DFT results

## Y₃Sc₂AlN₆ in P3m1
WC results
remark: doubtful: the gap is so narrow that the bands may be crossed or inverted
calculated energy band gap: 0.1 eV